Computed values

Q: What does HSE06+D3(BJ) give for substitutional W on the Hf site near the interface of amorphous HfO2 on monolayer WS2 (2.2 Å from interface 1 in a-HfO2, coordinated by 7 O) (remark: one site in one model; not converged with the cell's size; its depth differs with its charge; this method missed its lab check)?
A: The thermodynamic charge transition level ε(+2/+1) relative to the valence band maximum of monolayer WS2 is 1.76 eV, the (+2/+1) transition level below the conduction band minimum of monolayer WS2 is 0.31 eV, the (+2/+1) charge transition level above the VBM of amorphous HfO2 is 3.03 eV and the CTL (+2/+1) depth below the a-HfO2 CBM is 2.52 eV.